| formula | functional | shortest bond from adsorbate C to surface Ru [Å] | shortest bond from adsorbate O to surface Ru [Å] | longest C-C bond length within the adsorbate [Å] | C-O bond length within the adsorbate [Å] |
|---|---|---|---|---|---|
| CH<sub>2</sub>C(O)CHCC(C)CC on Ru(10-11) | rev-vdW-DF2 | 1.99 | 2.09 | 1.48 | 1.37 |